Simulation summary

Sr4ZnO5 in Pnma / r2SCAN meta-GGA / net spin moment: 0.00 μB per atom
Cu3FeRh4O9 in P-6m2 / r2SCAN+U / formation energy from the elements: -1.00 eV/atom
Nd2EuVSe6 in P-3m1 / r2SCAN meta-GGA (remark: 4f levels left out) / computed energy band gap: 0.00 eV
Bi2Sb2TeSe5 in Pm / HSE06 hybrid DFT / computed energy band gap: 0.55 eV